Formula  Space group  Case  Functional  Remark  Result
La2NiPt0.25Mn0.75O6  P2_1/c  configurationally random alloy  r2SCAN+U  -  mean nearest neighbour distances (Pt–O) 2.01 Å; mean nearest neighbour distances (Mn–O) 1.92 Å
orthorhombic strontium stannate (SrSnO3)  Cmcm  vacancy on the O sublattice, on the 4c site with fractional coordinates (0, 0.93, 0.25)  HSE06  -  transition level above valence band (+2/+1) 2.89 eV; transition level below conduction band (+2/+1) 1.24 eV; transition level above valence band (+1/0) 2.92 eV; transition level below conduction band (+1/0) 1.21 eV
hexagonal TaMnGe  P-62m  pair of Mn_Ta and Ta_Mn antisite defects, charge: 0  r²SCAN  -  energy to exchange two nearby atoms 1.10 eV
CoSb2  Pnnm  (101) surface, ending in Sb over Co  r²SCAN  -  tensile surface stress averaged over directions 0.1 N/m
cubic MgZrIrIn  F-43m  H interstitial  r2SCAN with HSE06 band edges  -  transition level above valence band (+1/0) 1.09 eV; transition level below conduction band (+1/0) 0.01 eV
CdTe0.486S0.514  F-43m  random alloy  HSE06  -  calculated band gap 1.56 eV
Ga5As3Se3  Pmm2  self-trapped electron  r2SCAN+rVV10  no self-trapped carrier was found  trapping energy 0.00 eV
(100) orthorhombic Ba2Ge2Te5 surface  Pna2_1  terminated by Te over Ge and Te  r2SCAN+rVV10  -  surface energy 0.58 J/m²
rhombohedral In2(CN2)3  R-3c  substitutional Cr on the In site  r2SCAN with HSE06 band edges  further charges may be stable  unpaired electrons (charge +1) 2; unpaired electrons (charge 0) 3
triclinic GaSe2  P1  vacancy on the Ga sublattice, Wyckoff position 1a (0, 0, 0)  r2SCAN+rVV10 with HSE06 band edges  further charges may be stable  unpaired electrons (charge 0) 1; unpaired electrons (charge -1) 0.00; unpaired electrons (charge -2) 1; unpaired electrons (charge -3) 0.00
(100) orthorhombic CuAl surface  Pmma  terminated by CuAl over CuAl  r²SCAN  -  work function 4.53 eV
trigonal Sr2MgH6  P-3m1  substitutional Cu on the Mg site  r2SCAN with HSE06 band edges  further charges may be stable  emission width at 300 K (hole capture at charge -1) 0.69 eV